Computed values

crystal & space group & system & functional & remark & result \\
\hline
trigonal Ti₁₄Nb₅O₄N₁₇ & P3m1 & - & r2SCAN & the magnetic order is undecided & magnetic moment per atom 0.03 μB/atom \\
triclinic LiSr₄Pt₆AlF₃₆ & P1 & - & r2SCAN & - & mean atomic volume 14.8 Å³/atom \\
monoclinic Ti₉O₁₇ & Cm & - & r2SCAN & - & weighted surface energy of the Wulff shape 0.60 J/m^2; area fraction of the dominant facet family in the Wulff shape 57 %; flatness of the equilibrium crystal shape 2.37; elongation of the Wulff shape 1.35; ECS sphericity 0.74; E_form (5 nm NP) -3.184 eV/atom \\
trigonal K₂Na₄Ba₃O₆ & P3̄m1 & - & HSE06 & - & calculated electronic band gap 3.84 eV \\
rhombohedral Cs₃Sc₈Zr₃Se₁₆ & R3m & - & PBEsol & - & mean atomic volume 24.8 Å³/atom \\
tetragonal Fe₃CuAl₄ & P4/mmm & - & r2SCAN & - & mean atomic volume 12.4 Å³/atom \\
PdSb2 & Pa-3 & - & r2SCAN & - & bulk modulus 96 GPa \\
chalcopyrite-type zinc silicon phosphide & - & - & the study of doping limits (r2SCAN, against HSE06's band edges) & - & p-type dopability limit above the valence band edge -0.08 eV; CBM energy minus n-type Fermi-level pinning energy -0.06 eV; max(n-type doping limit below CBM, p-type doping limit above VBM) -0.06 eV \\
triclinic Ga₉As₈N & P1 & H interstitial & r2SCAN, against HSE06's band edges & - & formation energy of H_i⁺ at the VBM -0.07 eV \\
Sc5Ta6N12 & R-3m & - & PBEsol & - & enthalpy of formation -1.69 eV/atom \\
orthorhombic BiTe₃ & Cmcm & (170) facet & r2SCAN+D4 & perhaps lowered by a distortion & surface energy 0.22 J/m^2 \\
rhombohedral Na₃Nb₃MoO₁₂ & R3̄ & - & HSE06 & - & calculated minimum direct band gap 4.83 eV \\
triclinic Sc₂Zr₅GeS₁₄ & P1̄ & - & r2SCAN & - & mean atomic volume 23.7 Å³/atom \\
monoclinic Fe₁₂CN₂ & C2/c & (112̄) facet & r2SCAN & - & surface energy 2.15 J/m^2 \\
orthorhombic KInH₄ & Pnma & (110) facet & r2SCAN & - & surface energy 0.15 J/m^2 \\
monoclinic ScIn₅GaAl₅O₁₈ & Cm & - & r2SCAN & - & mean atomic volume 11.8 Å³/atom \\
rhombohedral Tl₂SrO₂ & R3̄m & (0001) facet & r2SCAN & - & surface energy 0.07 J/m^2 \\
rhombohedral Ti₃H & R3m & - & r2SCAN & - & enthalpy of formation -0.17 eV/atom \\
hexagonal ScNb₄Se₈ & P6₃/mmc & - & r2SCAN+rVV10 & - & ρ_calc 6.21 g/cm3; decomposition energy ΔE_d (compound minus competing phases) -13 meV/atom; atomization energy per atom 5.33 eV/atom; Fermi-level density of states 0.33 per eV per atom \\
monoclinic Na₁₅Ag(CN₂)₈ & Cm & - & r2SCAN & - & ρ_calc 2.51 g/cm3; decomposition energy ΔE_d (compound minus competing phases) 31 meV/atom; atomization energy per atom 4.43 eV/atom \\
La3Si6N11 & P4bm & neutral N vacancy & r2SCAN & - & M_tot(with vacancy) − M_tot(pristine) 1 μ_B \\
tetragonal Ba₅BeB₂N₆ & I4/mmm & - & r2SCAN+rVV10 & - & elastic shear modulus 35 GPa; Young's modulus (Y) 91 GPa \\
rhombohedral Tm₂Rh₃Ge & R3̄m & (112̄3) facet & r2SCAN & - & surface energy 1.70 J/m^2 \\
monoclinic RbYSn₂O₆ & P2₁/c & - & r2SCAN+rVV10 & - & ρ_calc 6.05 g/cm3; decomposition energy ΔE_d (compound minus competing phases) 67 meV/atom; atomization energy per atom 5.31 eV/atom \\